First-principles data

Task: estimate the PET-OMat-S (machine-learned potential) result for MnNi5 (space group P-62m).
Answer: lowest zone-center optical phonon frequency (negative if imaginary) 141.2 cm^-1

Task: estimate the PBEsol result for tetragonal ZnPd4Sr2Ge3 (space group #115).
Answer: lowest zone-center optical phonon frequency (negative if imaginary) 53.12 cm^-1

Q: What does PBEsol give for monoclinic Fe7Si2O12 (space group #15)?
A: The lowest zone-center optical phonon frequency (negative if imaginary) is -38.28 cm^-1.

Q: What does MACE-MPA-0 (machine-learned potential) give for orthorhombic Pb2CSn (space group #40)?
A: The lowest zone-center optical phonon frequency (negative if imaginary) is 17.25 cm^-1.